Computed values

Q: What does DFT-PBEsol give for Li2MgGeTe4 [I-4] (+2% (001) biaxial strain, out-of-plane dimension fixed)?
A: The strain energy per atom is 3.984 meV/atom and the average in-plane stress (σxx + σyy)/2 (tensile > 0) is 0.995 GPa.